Task: estimate the rVV10 result for Zn2Al2Se3Te2 [P-3m1].
Answer: calculated E_gap 0.51 eV

Q: What does DD-RSH-CAM give for AlGaS₂ [#187]?
A: The calculated E_gap is 2.75 eV.

Task: estimate the HSEsol+SOC result for InPt₂SiSr₂ [#99].
Answer: calculated E_gap 0.00 eV

Q: What does GGA-PBEsol give for GeSb₄SiZn₂ [#82] (remark: doubtful: the gap is so narrow that the bands may be crossed or inverted)?
A: The calculated E_gap is 0.10 eV.